According to GGA-PBEsol, ScInN2 (space group C2/m) (+0.75% shear strain between [001] and [010]) has a lowest q = 0 optical phonon frequency ν_opt (minus sign if imaginary) of 124.2 cm⁻¹ and a one-third of the trace of the high-frequency dielectric tensor of 9.573.
At the SevenNet-l3i5 (machine-learned potential) level, TiHfPb2O6 (space group No. 25) (under uniaxial strain of -2% in the [010] direction) shows an average volume per atom of 14.0 A^3/atom.
At the HSE06 hybrid DFT level, Sn4S7Te (space group No. 160) ((0001) in-plane biaxial strain of -1%) shows a calculated minimum vertical band gap of 0.868 eV.
According to GFN1-xTB (tight binding), Mo2W2SeS7 (space group No. 8) has a bulk modulus B_0 of 58 GPa.
According to GGA-PBE, ZrHfCa2O6 (space group No. 123) has a calculated minimum vertical band gap of 3.732 eV.
According to r2SCAN meta-GGA, In2KCP (space group No. 99) ((110) in-plane biaxial strain of -1.5%) has a strain-induced change in total energy of 3.375 meV/atom and a direction-averaged in-plane stress σ_ip (positive for tension) of -1.345 GPa.
According to r2SCAN meta-GGA, AlB2-type lutetium diboride (remark: without LO-TO splitting) has a maximum zone-center phonon frequency (no LO-TO splitting) of 691 cm⁻¹.
According to DFT-LDA, lead(II) oxide (PbO) (space group No. 31) (+1.6% biaxial (010) strain at constant perpendicular cell length) (remark: doubtful; without LO-TO splitting) has a maximum zone-center phonon frequency (no LO-TO splitting) of 419 cm⁻¹.
At the PBE+D3(BJ) level, WMoS4 (space group No. 187) shows a lowest q = 0 optical phonon frequency ν_opt (minus sign if imaginary) of 33.84 cm⁻¹.
According to DFT-LDA, an isolated sheet of NbWSTe3 has a calculated band gap of 0.00 eV.
At the SevenNet-l3i5 (machine-learned potential) level, Al6V3Hf3C10 (space group No. 164) shows a formation energy per atom of -0.44 eV per atom.
According to GGA-PBE, AlTlPAs (space group No. 156) has a formation energy per atom of -0.14 eV per atom.
At the PET-OMat-S (machine-learned potential) level, Ag3Pd2 (space group No. 123) shows a formation energy per atom of -0.03 eV per atom.
According to GGA-PBE, AlScGaN3 (space group I4mm) has a reciprocal of the direction-averaged inverse hole effective mass of 0.331 mₑ.
According to r2SCAN+rVV10, Ge4SSe2Te (space group No. 6) has a reciprocal of the direction-averaged inverse hole effective mass of 0.434 mₑ.
According to GGA-PBEsol, PdCoSi2 (space group No. 4) (under uniaxial strain of -3% in the [010] direction) has a maximum first-shell bond length around silicon of 3.022 Å and a mean transverse normal strain of 1.176 %.
At the GGA-PBE level, Ni3Pt3FeCo (space group No. 115) shows a formation energy per atom of -0.12 eV per atom.
According to HSE06@PBE, HgZnCd4Te6 (space group No. 6) (under uniaxial strain of +2.25% in the [010] direction) has a calculated minimum vertical band gap of 1.056 eV.
At the r2SCAN+SOC level, In4N2PSb (space group No. 8) shows an electronic DOS in a window of about ±0.2 eV centered on the Fermi energy of 0.153 states/eV per atom.
At the DFT-LDA level, AlSn (space group P-6m2) shows an electronic DOS in a window of about ±0.2 eV centered on the Fermi energy of 0.390 states/eV per atom.
According to GGA-PBEsol, Ni6Pd3Fe2Mn (space group No. 25) has an electronic DOS in a window of about ±0.4 eV centered on the Fermi energy of 0.771 states/eV per atom, a spin polarisation of the electronic states near the Fermi level of -43.65 % and a largest single-site spin moment (m_max) of 3.576 Bohr magnetons.
According to WC, Be3HgS3Se (space group No. 156) has an electron effective mass of 0.29 mₑ.
At the GGA-PBEsol level, Ga3Co2Ir (space group No. 123) (at p = 9 GPa) shows a magnetic moment per atom of 0.08 μB/atom.
According to GGA-PBE, SnGe (space group No. 8) ((001) in-plane biaxial strain of +1%) has an average volume per atom of 24.3 A^3/atom.